{"compound": "Ca₂AlAsO₆", "space_group": "#225", "system": "6 GPa", "method": "r²SCAN", "atomic volume [Å3/atom]": 9.8}
{"compound": "SrCd₂Si₂", "space_group": "#164", "method": "r²SCAN", "density of states within about 0.2 eV of the Fermi energy [states/eV per atom]": 0.621}
{"compound": "PtHgIn", "space_group": "#156", "system": "P3m1 site ordering, fraction of unlike pairs = 33%", "method": "DFT-LDA", "remark": "doubtful: it includes the strain energy of another functional's geometry", "energy difference ΔE with respect to the P3m1 arrangement having 67% dissimilar-atom pairs [meV atom⁻¹]": -6.034}
{"compound": "Li₂GaAlO₄", "space_group": "#12", "method": "GGA-PBEsol", "atomic volume [Å3/atom]": 8.5}
{"compound": "HfSiC₂", "space_group": "#25", "method": "rev-vdW-DF2", "remark": "doubtful", "mean Fermi velocity ⟨v_F⟩ [10⁵ m/s]": 5.849}
{"compound": "InGa4As5", "space_group": "Imm2", "system": "-1% biaxial strain in the (001) plane", "method": "GFN1-xTB (tight binding)", "E(ε) − E(0) [meV atom⁻¹]": 1.258, "average in-plane stress (σ_xx + σ_yy)/2 (tensile > 0) [GPa]": -0.844}
{"compound": "Ba₂BiTaO₆", "space_group": "#25", "method": "DFT-LDA", "remark": "doubtful: it includes the strain energy of another functional's geometry", "formation energy [eV/atom]": -2.72}
{"compound": "PtCoFe₆", "space_group": "#166", "method": "GGA-PBEsol", "atomic volume [Å3/atom]": 11.8}
{"compound": "K₃Cu₃As₂", "space_group": "#166", "system": "(0001) biaxial strain, ε = -3%", "method": "HSEsol", "calculated E_g (direct) [eV]": 1.926}
{"compound": "ScGaO3", "space_group": "R3c", "method": "GGA-PBEsol", "softest optical mode frequency at q = 0 (negative if unstable) [1/cm]": 164.4}
{"compound": "TiWCP", "space_group": "R3m", "method": "PET-MAD-S 1.6 (machine-learned potential)", "remark": "without LO-TO splitting", "highest Γ-point phonon frequency [1/cm]": 629}
{"compound": "Ba₃Ru₂O₇", "space_group": "#139", "system": "uniaxially strained by +2% along [001]", "method": "DFT-LDA", "electron spin polarization in an energy window around E_F [%]": -0.29}